Calculated properties

Within HSEsol, GeSeTe (#24) is found to have an optical absorption threshold at 10 per micron of 2.038 eV, an optical reflectance for 589 nm light of 41.83 %, a RI at 589 nm of 4.552, an extinction coefficient at 589 nm of 0.691, a RI at 193 nm of 1.745 and an extinction coefficient at 193 nm of 2.196.